Calculated properties

rhombohedral β-CuCNS by DFT (PBEsol) -> E_f 0.16 eV atom⁻¹
ditungsten nitride [#194] by DFT (PBEsol) -> ρλ product along [001] 7.286 10⁻¹⁶ Ω m²